rhombohedral Ba$_4$Pd$_4$Li$_3$CdZn$_4$ (R3m) by PET-OMat-S (machine-learned potential) -> Hill-averaged shear modulus G$_H$ 12.08 GPa, Young's modulus (Voigt–Reuss–Hill average) 32.46 GPa, elastic stiffness c11 65.73 GPa, elastic stiffness c12 37.21 GPa, elastic stiffness c13 19.75 GPa, elastic stiffness c33 42.13 GPa
orthorhombic CoCu$_3$Al$_4$ (Cmmm) by r²SCAN -> V/N 12.4 Å^3/atom